Calculated properties

## rhombohedral WSSe (R3m)
PBE+D3(BJ) results
heat of formation: -0.76 eV atom⁻¹